Computed values

When K3AgCl4 (R3m) is calculated with r2SCAN+rVV10, the crystallographic density Dx is 2.61 g/cc, the decomposition energy ΔEd (compound minus competing phases) is 46 meV per atom and the cohesion energy is 3.24 eV atom⁻¹.

Measurements on NaAsS2 (monoclinic, P21/c) find a density of 2.86 g/cm³ (directly measured density). When NaAsS2 (Pm) is calculated with r2SCAN+rVV10, the crystallographic density Dx is 3.06 g/cc, the decomposition energy ΔEd (compound minus competing phases) is 33 meV per atom and the cohesion energy is 3.27 eV atom⁻¹.

In the lab, Pb2O (amorphous) shows a density of 8.342 g/cm³. When lead(I) oxide (P42/mnm, no. 136) is calculated with rev-vdW-DF2, the crystallographic density Dx is 10.27 g/cc, the decomposition energy ΔEd (compound minus competing phases) is 272 meV per atom and the density of states at the Fermi level is 0.36 per eV per atom.

In the lab, Hg2SnSe4 (I-4) shows a density of 7.03 g/cm³ (thiogallate (defect chalcopyrite), directly measured density). We ran optB86b-vdW on mercury tin selenide (Hg2SnSe4) (I-4, no. 82) and found that its crystallographic density Dx is 6.98 g/cc and its decomposition energy ΔEd (compound minus competing phases) is 8 meV per atom.

We ran r2SCAN+rVV10 on In5Te6Cl3 (Pm) and found that its crystallographic density Dx is 4.61 g/cc, its decomposition energy ΔEd (compound minus competing phases) is 39 meV per atom and its cohesion energy is 2.98 eV atom⁻¹.

When vanadium osmium silicide (V4OsSi3) (P-4m2, no. 115) is calculated with r²SCAN, the crystallographic density Dx is 7.80 g/cc, the decomposition energy ΔEd (compound minus competing phases) is 121 meV per atom, the cohesion energy is 5.57 eV atom⁻¹ and the density of states at the Fermi level is 0.92 per eV per atom.

When strontium tantalum sulfide (SrTa2S4) (Imm2, no. 44) is calculated with r²SCAN, the crystallographic density Dx is 6.57 g/cc.

We ran r²SCAN on Au3Cd (P63/mmc) and found that its crystallographic density Dx is 16.21 g/cc, its cohesion energy is 2.99 eV atom⁻¹ and its density of states at the Fermi level is 0.247 per eV per atom.